First-principles data

low-density a-InGaZnO4 (ρ = 5.24 g/cm³), O atom (bonded to 2 In and 1 Zn; 3.53 Å from the defect) at an O vacancy holding one H (charge -1; as H on metal; the missing O was bonded to 1 In, 1 Ga and 1 Zn; nearest metals Zn at 1.6 Å, Ga at 2.1 Å, In at 2.7 Å, In at 3.6 Å and In at 3.7 Å) / HSE06 on r2SCAN geometries (remark: such values missed their lab check; a learned potential made the glass; metals trap two of the electrons, and in HSE06 such forms are almost never as stable as charge +1; includes a lasting rearrangement of the glass) / C_Q(¹⁷O): 4.93 MHz